DFT results

| Formula | Symmetry | System | Method | Shortest Cl-W distance [Å] | Distance of Cl from the nearest ideal W site [Å] |
|---|---|---|---|---|---|
| tungsten | Pm-3n, no. 223 | chlorine interstitial, Cl at its preferred site, with 5 W in its coordination shell | r²SCAN | 2.20 | 1.79 |